Q: What does SevenNet-l3i5 (machine-learned potential) give for TaCoCu4 [F-43m]?
A: The shear modulus (Hill average) is 47.26 GPa, the Young's modulus (Hill average) is 133.1 GPa, the elastic constant C11 is 320.9 GPa, the elastic constant C12 is 201.2 GPa, the elastic constant C44 is 40.32 GPa and the Poisson's ratio (Hill average) is 0.408.

Q: What does SevenNet-l3i5 (machine-learned potential) give for Ca2OF2 [P-3m1]?
A: The shear modulus (Hill average) is 37.04 GPa, the Young's modulus (Hill average) is 96.41 GPa, the elastic constant C11 is 142.3 GPa, the elastic constant C12 is 73.52 GPa, the elastic constant C13 is 54.71 GPa and the elastic constant C33 is 98.18 GPa.

Q: What does LDA+U give for C4Cl3CoO4Pb [R3]?
A: The shear modulus (Hill average) is 5.47 GPa, the Young's modulus (Hill average) is 14.71 GPa, the elastic constant C11 is 22.88 GPa, the elastic constant C12 is 12.47 GPa and the elastic constant C13 is 10.05 GPa.

Task: estimate the PET-OMat-S+D3(BJ) (machine-learned potential) result for Ag2HfSO6 [Fm-3m].
Answer: shear modulus (Hill average) 82.71 GPa, Young's modulus (Hill average) 218.6 GPa, elastic constant C11 334.2 GPa, elastic constant C12 138.8 GPa, elastic constant C44 73.99 GPa and Poisson's ratio (Hill average) 0.321

Task: estimate the SevenNet-l3i5 (machine-learned potential) result for Ca3NiN3 [Cmcm].
Answer: shear modulus (Hill average) 31.25 GPa, Young's modulus (Hill average) 81.61 GPa, Poisson's ratio (Hill average) 0.306, longitudinal speed of sound in a polycrystal 5.726 km/s, transverse speed of sound in a polycrystal 3.029 km/s and elastic Debye temperature 405.3 K

Q: What does PET-OMat-S (machine-learned potential) give for GaGeP [P3m1]?
A: The shear modulus (Hill average) is 46.76 GPa, the Young's modulus (Hill average) is 113.7 GPa, the elastic constant C11 is 134.6 GPa, the elastic constant C12 is 36.82 GPa, the elastic constant C13 is 27.14 GPa and the elastic constant C33 is 149.1 GPa.

Q: What does MACE-MPA-0 (machine-learned potential) give for MgAlSc8Cd2Zn4 [P2/m]?
A: The shear modulus (Hill average) is 34.81 GPa, the Young's modulus (Hill average) is 87.83 GPa, the Poisson's ratio (Hill average) is 0.262, the longitudinal speed of sound in a polycrystal is 4.840 km/s, the transverse speed of sound in a polycrystal is 2.749 km/s and the elastic Debye temperature is 334.0 K.

Task: estimate the DFT (LDA) result for Cu7Ag [Fm-3m] (on the lattice of Pd7Ag) (remark: doubtful).
Answer: shear modulus (Hill average) 27.83 GPa, Young's modulus (Hill average) 69.91 GPa, elastic constant C44 43.29 GPa, Poisson's ratio (Hill average) 0.256, longitudinal speed of sound in a polycrystal 3.253 km/s and transverse speed of sound in a polycrystal 1.862 km/s

Q: What does DFT (r2SCAN) give for Rb2CaMgSb2 [P-4m2] (on the lattice of Rb2CaMgBi2)?
A: The shear modulus (Hill average) is 11.12 GPa, the Young's modulus (Hill average) is 27.23 GPa, the elastic constant C11 is 39.51 GPa, the elastic constant C12 is 6.32 GPa and the elastic constant C13 is 9.07 GPa.

Q: What does DFT (r2SCAN) give for BaVO3 [P21/m]?
A: The shear modulus (Hill average) is 32.70 GPa, the Young's modulus (Hill average) is 86.09 GPa, the largest spin moment on one atom is 0.806 μB, the Poisson's ratio (Hill average) is 0.316, the longitudinal speed of sound in a polycrystal is 5.145 km/s and the transverse speed of sound in a polycrystal is 2.667 km/s.

Task: estimate the SevenNet-l3i5+D3(BJ) (machine-learned potential) result for CaSnBi2O8 [Cmmm].
Answer: shear modulus (Hill average) 51.89 GPa, Young's modulus (Hill average) 136.4 GPa, Poisson's ratio (Hill average) 0.314, longitudinal speed of sound in a polycrystal 5.230 km/s, transverse speed of sound in a polycrystal 2.722 km/s and elastic Debye temperature 376.9 K

Task: estimate the PET-OMat-S (machine-learned potential) result for MgCr5Se8 [F-43m].
Answer: shear modulus (Hill average) 16.50 GPa, Young's modulus (Hill average) 45.74 GPa, elastic constant C11 78.16 GPa, elastic constant C12 61.37 GPa, elastic constant C44 25.87 GPa and Poisson's ratio (Hill average) 0.386

Task: estimate the DFT (r2SCAN) result for Y2NOCl [P3m1].
Answer: shear modulus (Hill average) 38.71 GPa, Young's modulus (Hill average) 100.8 GPa, elastic constant C11 174.3 GPa, elastic constant C12 95.83 GPa and elastic constant C13 38.51 GPa

Task: estimate the PET-OMat-S (machine-learned potential) result for BaCrSe3 [Pm-3m] (remark: not the ground state).
Answer: shear modulus (Hill average) 9.72 GPa, Young's modulus (Hill average) 27.33 GPa, elastic constant C11 61.93 GPa, elastic constant C12 41.82 GPa, elastic constant C44 9.50 GPa and Poisson's ratio (Hill average) 0.406

Task: estimate the PET-OMat-S (machine-learned potential) result for Au2Ni2SnBi [Cmcm].
Answer: shear modulus (Hill average) 25.58 GPa, Young's modulus (Hill average) 70.36 GPa, Poisson's ratio (Hill average) 0.375, longitudinal speed of sound in a polycrystal 3.234 km/s, transverse speed of sound in a polycrystal 1.444 km/s and elastic Debye temperature 182.0 K

Task: estimate the DFT (PBEsol) result for HfSiS [P4/nmm].
Answer: shear modulus (Hill average) 101.8 GPa, Young's modulus (Hill average) 248.6 GPa, elastic constant C11 273.2 GPa, elastic constant C12 91.03 GPa, elastic constant C13 87.02 GPa and elastic constant C33 262.5 GPa

Q: What does DFT (PBEsol) give for In3GaP4 [I-42m] (on the lattice of In3GaAs4)?
A: The shear modulus (Hill average) is 33.29 GPa, the Young's modulus (Hill average) is 78.34 GPa, the elastic constant C11 is 72.75 GPa, the elastic constant C12 is 24.06 GPa, the elastic constant C13 is 24.21 GPa and the elastic constant C33 is 72.72 GPa.

Task: estimate the MACE-MPA-0 (machine-learned potential) result for V3AlN [Cmcm].
Answer: shear modulus (Hill average) 67.81 GPa, Young's modulus (Hill average) 183.3 GPa, Poisson's ratio (Hill average) 0.351, longitudinal speed of sound in a polycrystal 7.471 km/s, transverse speed of sound in a polycrystal 3.576 km/s and elastic Debye temperature 521.0 K

Task: estimate the SevenNet-l3i5 (machine-learned potential) result for Sr2Rh4CuSb3 [P-4m2].
Answer: shear modulus (Hill average) 20.89 GPa, Young's modulus (Hill average) 58.26 GPa, elastic constant C11 118.1 GPa, elastic constant C12 59.08 GPa, elastic constant C13 94.20 GPa and elastic constant C33 130.8 GPa

Task: estimate the SevenNet-l3i5 (machine-learned potential) result for YSe [P63mc] (remark: doubtful: it relaxed to a cell whose proportions differ from the given one's by over 8%).
Answer: shear modulus (Hill average) 10.34 GPa, Young's modulus (Hill average) 29.08 GPa, energy relative to the rocksalt structure 458.9 meV/atom, Poisson's ratio (Hill average) 0.407, longitudinal speed of sound in a polycrystal 3.849 km/s and transverse speed of sound in a polycrystal 1.525 km/s

Q: What does PET-OMat-S (machine-learned potential) give for Pt2Cu4Al [R3m]?
A: The shear modulus (Hill average) is 51.45 GPa, the Young's modulus (Hill average) is 139.1 GPa, the elastic constant C11 is 248.1 GPa, the elastic constant C12 is 112.6 GPa, the elastic constant C13 is 106.3 GPa and the elastic constant C33 is 260.1 GPa.

Q: What does MACE-MPA-0 (machine-learned potential) give for YMgAl4 [F-43m] (on the lattice of CaMgAl4)?
A: The shear modulus (Hill average) is 26.96 GPa, the Young's modulus (Hill average) is 70.37 GPa, the elastic constant C11 is 98.12 GPa, the elastic constant C12 is 41.10 GPa, the elastic constant C44 is 25.98 GPa and the Poisson's ratio (Hill average) is 0.305.

Q: What does DFT (PBEsol) give for RaP2O6 [P-31m]?
A: The shear modulus (Hill average) is 76.53 GPa, the Young's modulus (Hill average) is 194.8 GPa, the elastic constant C11 is 325.6 GPa, the elastic constant C12 is 95.01 GPa and the elastic constant C13 is 58.04 GPa.

Q: What does DFT (PBEsol) give for CaCu3O4 [Cmmm] (remark: doubtful)?
A: The shear modulus (Hill average) is 42.16 GPa, the Young's modulus (Hill average) is 111.8 GPa, the Poisson's ratio (Hill average) is 0.326, the longitudinal speed of sound in a polycrystal is 5.626 km/s, the transverse speed of sound in a polycrystal is 2.861 km/s and the elastic Debye temperature is 418.4 K.